| crystal | space group | system | functional | result |
|---|---|---|---|---|
| La5Ni2 | C2/c | (100) surface, no spin | DFT-r2SCAN | surface energy per unit area 0.82 J m-2 |
| rhombohedral KNbSe$_2$ | R3m | - | r2SCAN+rVV10 | compression modulus 67 GPa |